According to DFT (r2SCAN), Sb4O5Br2 in P21/c has a calculated direct gap E_g,dir with spin-orbit coupling included of 3.03 eV.

At the r²SCAN+rVV10 level, InBa3Sb3 in Pnma shows a calculated direct gap E_g,dir with spin-orbit coupling included of 0.26 eV.

According to DFT (r2SCAN), RbIF4 in C2/c has a calculated direct gap E_g,dir with spin-orbit coupling included of 3.65 eV.

At the r²SCAN+rVV10 level, C11H12Au2Cl8N2 in Ima2 shows a calculated direct gap E_g,dir with spin-orbit coupling included of 1.84 eV.

According to DFT (r2SCAN), TiBa2PoO6 in Fm-3m has a calculated direct gap E_g,dir with spin-orbit coupling included of 1.90 eV.

At the r²SCAN+rVV10 level, In2Na2Te3Se in C2 shows a calculated direct gap E_g,dir with spin-orbit coupling included of 1.64 eV.

At the r²SCAN+rVV10 level, Y3TeI7 in P3m1 shows a calculated direct gap E_g,dir with spin-orbit coupling included of 2.21 eV.

At the r²SCAN+rVV10 level, Sr2TlNaBr6 in R3 shows a calculated direct gap E_g,dir with spin-orbit coupling included of 4.08 eV.

According to DFT (r2SCAN), rubidium auride in Pm-3m has a calculated direct gap E_g,dir with spin-orbit coupling included of 1.41 eV.

At the r²SCAN+rVV10 level, C10H10Br2HgN6O2 in P-1 shows a calculated direct gap E_g,dir with spin-orbit coupling included of 2.24 eV.

At the r²SCAN+rVV10 level, LaNaI4 in P2/m shows a calculated direct gap E_g,dir with spin-orbit coupling included of 2.61 eV.

At the r²SCAN+rVV10 level, Ba2GeSb2 in P21/c shows a calculated direct gap E_g,dir with spin-orbit coupling included of 0.65 eV.